DFT results

Task: estimate the r2SCAN+rVV10 result for Cs2TiCl3Br3 (R3m).
Answer: elastic constant C13 8.20 GPa, elastic constant C33 29.59 GPa and elastic constant C44 7.36 GPa

Q: What does PBEsol give for Al2PAs (R3m)?
A: The elastic constant C13 is 42.11 GPa, the elastic constant C33 is 153.4 GPa and the elastic constant C44 is 37.61 GPa.

Q: What does PBEsol give for AgCuClBr (P3m1, no. 156)?
A: The elastic constant C13 is 41.04 GPa, the elastic constant C33 is 73.73 GPa and the elastic constant C44 is 5.55 GPa.

Q: What does rev-vdW-DF2 give for ordered FeS0.5Se0.5 (P4mm, no. 99)?
A: The elastic constant C13 is 19.74 GPa, the elastic constant C33 is 37.31 GPa, the elastic constant C44 is 12.41 GPa and the Poisson's ratio (Hill average) is 0.251.